First-principles data

- tetragonal Na$_{3}$UO$_{4}$ (space group I4/mmm, #139): MACE-MPA-0 (machine-learned potential) shear modulus (Hill average) 43.46 GPa, Young's modulus (Hill average) 107.3 GPa, elastic constant C11 173.2 GPa, elastic constant C12 62.54 GPa, elastic constant C13 42.30 GPa, elastic constant C33 60.78 GPa
- monoclinic NbLuS4 (space group C2/c): SevenNet-l3i5 (machine-learned potential) shear modulus (Hill average) 27.36 GPa, Young's modulus (Hill average) 72.56 GPa, Poisson's ratio (Hill average) 0.326, longitudinal speed of sound in a polycrystal 4.533 km/s, transverse speed of sound in a polycrystal 2.302 km/s, elastic Debye temperature 277.4 K
- orthorhombic HfVB$_{4}$ (space group Pmma, #51), superlattice with a 2 + 2 repeat: PET-OMat-S (machine-learned potential) shear modulus (Hill average) 221.6 GPa, Young's modulus (Hill average) 517.8 GPa, Poisson's ratio (Hill average) 0.168, longitudinal speed of sound in a polycrystal 8.137 km/s, transverse speed of sound in a polycrystal 5.139 km/s, elastic Debye temperature 809.6 K
- cubic BaSrFe$_{2}$N$_{6}$ (space group Fm-3m, #225): r2SCAN (remark: doubtful) shear modulus (Hill average) 77.08 GPa, Young's modulus (Hill average) 192.7 GPa, elastic constant C11 238.2 GPa, elastic constant C12 73.71 GPa, elastic constant C44 73.81 GPa, Poisson's ratio (Hill average) 0.250
- tetragonal LaRuRhAs$_{2}$ (space group I-4m2, #119): PET-MAD-S 1.6 (machine-learned potential) shear modulus (Hill average) 36.71 GPa, Young's modulus (Hill average) 96.95 GPa, elastic constant C11 204.7 GPa, elastic constant C12 83.26 GPa, elastic constant C13 63.07 GPa, elastic constant C33 82.44 GPa
- cubic CuTeF$_{6}$ (space group Fm-3m, #225): SevenNet-0 (machine-learned potential) shear modulus (Hill average) 20.76 GPa, Young's modulus (Hill average) 56.83 GPa, elastic constant C11 135.9 GPa, elastic constant C12 40.39 GPa, elastic constant C44 10.95 GPa, Poisson's ratio (Hill average) 0.369
- hexagonal CaPtP (space group P6$_{3}$/mmc, #194): PET-OMAD-S (machine-learned potential) shear modulus (Hill average) 44.21 GPa, Young's modulus (Hill average) 114.8 GPa, elastic constant C11 219.1 GPa, elastic constant C12 124.7 GPa, elastic constant C13 40.04 GPa, elastic constant C33 104.6 GPa
- PdNi2AgIn2 (space group Cmmm): MACE-MPA-0 (machine-learned potential) shear modulus (Hill average) 31.78 GPa, Young's modulus (Hill average) 85.14 GPa, Poisson's ratio (Hill average) 0.339, longitudinal speed of sound in a polycrystal 3.944 km/s, transverse speed of sound in a polycrystal 1.945 km/s, elastic Debye temperature 245.8 K
- trigonal Sn$_{2}$GeSi$_{5}$ (space group P3m1, #156): PET-OMat-S (machine-learned potential) shear modulus (Hill average) 40.69 GPa, Young's modulus (Hill average) 100.7 GPa, elastic constant C11 118.4 GPa, elastic constant C12 39.33 GPa, elastic constant C13 29.17 GPa, elastic constant C33 142.0 GPa
- monoclinic K$_{2}$Pb$_{2}$S$_{3}$ (space group C2/m, #12): PET-OMAD-S (machine-learned potential) shear modulus (Hill average) 9.58 GPa, Young's modulus (Hill average) 24.47 GPa, Poisson's ratio (Hill average) 0.278, longitudinal speed of sound in a polycrystal 2.672 km/s, transverse speed of sound in a polycrystal 1.483 km/s, elastic Debye temperature 154.8 K
- Zr2Nb2CN3 (space group Cmmm): MACE-MPA-0 (machine-learned potential) shear modulus (Hill average) 103.7 GPa, Young's modulus (Hill average) 275.6 GPa, Poisson's ratio (Hill average) 0.330, longitudinal speed of sound in a polycrystal 7.411 km/s, transverse speed of sound in a polycrystal 3.736 km/s, elastic Debye temperature 547.7 K
- monoclinic YCoNi$_{3}$Sn (space group P2/m, #10): PET-OMat-S (machine-learned potential) shear modulus (Hill average) 61.10 GPa, Young's modulus (Hill average) 159.2 GPa, highest zone-centre vibration of the computed cell 309.4 cm⁻¹, energy of mixing from YNi4Sn and YCo4Sn in the Cmmm structure 8.712 meV/atom, Poisson's ratio (Hill average) 0.303, longitudinal speed of sound in a polycrystal 5.176 km/s
- rhombohedral BaP$_{2}$B$_{2}$O$_{7}$ (space group R-3m, #166): PET-OMAD-S (machine-learned potential) shear modulus (Hill average) 67.83 GPa, Young's modulus (Hill average) 168.0 GPa, Poisson's ratio (Hill average) 0.238, longitudinal speed of sound in a polycrystal 7.193 km/s, transverse speed of sound in a polycrystal 4.215 km/s, elastic Debye temperature 606.6 K
- Ba2AgP (space group R-3m): PET-MAD-S 1.6 (machine-learned potential) shear modulus (Hill average) 13.14 GPa, Young's modulus (Hill average) 33.17 GPa, elastic constant C11 46.16 GPa, elastic constant C12 14.73 GPa, elastic constant C13 16.09 GPa, elastic constant C33 28.13 GPa
- monoclinic Ca$_{2}$MgTeO$_{6}$ (space group C2/m, #12): MACE-MPA-0+D3(BJ) (machine-learned potential) shear modulus (Hill average) 70.87 GPa, Young's modulus (Hill average) 181.7 GPa, Poisson's ratio (Hill average) 0.282, longitudinal speed of sound in a polycrystal 7.123 km/s, transverse speed of sound in a polycrystal 3.926 km/s, elastic Debye temperature 571.4 K
- monoclinic HgPb$_{3}$Sn$_{2}$Te$_{6}$ (space group C2/m, #12): PET-OMAD-S (machine-learned potential) shear modulus (Hill average) 18.26 GPa, Young's modulus (Hill average) 48.09 GPa, Poisson's ratio (Hill average) 0.317, longitudinal speed of sound in a polycrystal 2.913 km/s, transverse speed of sound in a polycrystal 1.509 km/s, elastic Debye temperature 159.2 K
- chalcopyrite cadmium germanium phosphide: PBEsol shear modulus (Hill average) 36.97 GPa, Young's modulus (Hill average) 94.99 GPa, elastic constant C11 109.5 GPa, elastic constant C12 55.70 GPa, elastic constant C13 58.11 GPa, elastic constant C33 98.96 GPa
- rhombohedral Cs$_{3}$AuC$_{4}$N$_{4}$ (space group R3c, #161): PBEsol shear modulus (Hill average) 2.93 GPa, Young's modulus (Hill average) 8.09 GPa, elastic constant C11 13.44 GPa, elastic constant C12 7.31 GPa, elastic constant C13 12.09 GPa
- Nb2TiMo2 (space group I4/mmm): PET-OMat-S (machine-learned potential) shear modulus (Hill average) 37.72 GPa, Young's modulus (Hill average) 105.7 GPa, elastic constant C11 272.4 GPa, elastic constant C12 142.8 GPa, elastic constant C13 136.5 GPa, elastic constant C33 231.1 GPa
- tetragonal Pt$_{5}$InGa (space group P4/mmm, #123): PET-MAD-S 1.6 (machine-learned potential) shear modulus (Hill average) 61.68 GPa, Young's modulus (Hill average) 165.8 GPa, elastic constant C11 245.0 GPa, elastic constant C12 141.1 GPa, elastic constant C13 150.1 GPa, elastic constant C33 223.2 GPa
- tetragonal TiCu$_{2}$Ge (space group P4/mmm, #123): SevenNet-l3i5 (machine-learned potential) shear modulus (Hill average) 43.07 GPa, Young's modulus (Hill average) 116.0 GPa, elastic constant C11 177.6 GPa, elastic constant C12 131.4 GPa, elastic constant C13 95.54 GPa, elastic constant C33 151.4 GPa
- trigonal Cd$_{6}$S$_{2}$Se$_{3}$Te (space group P3m1, #156): PBEsol shear modulus (Hill average) 14.68 GPa, Young's modulus (Hill average) 40.23 GPa, elastic constant C11 72.03 GPa, elastic constant C12 44.30 GPa, elastic constant C13 37.52 GPa, elastic constant C33 82.73 GPa
- tetragonal Y$_{4}$MgAg (space group P4/mmm, #123): MACE-MPA-0 (machine-learned potential) shear modulus (Hill average) 20.05 GPa, Young's modulus (Hill average) 51.52 GPa, elastic constant C11 68.35 GPa, elastic constant C12 23.37 GPa, elastic constant C13 34.59 GPa, elastic constant C33 42.81 GPa
- tetragonal CaAg$_{2}$GaGe (space group I4mm, #107): MACE-MPA-0 (machine-learned potential) shear modulus (Hill average) 19.45 GPa, Young's modulus (Hill average) 52.19 GPa, elastic constant C11 78.01 GPa, elastic constant C12 34.32 GPa, elastic constant C13 48.59 GPa, elastic constant C33 77.82 GPa